DFT results

| Formula | Space group | System | Theory | Average DOS within approximately ±0.4 eV of the Fermi level [states/eV per atom] |
|---|---|---|---|---|
| Mo2 Nb1 Se8 W1 | No. 156 | ε_biax = -3% in the (0001) plane, all other strains zero | rev-vdW-DF2 | 0.248 |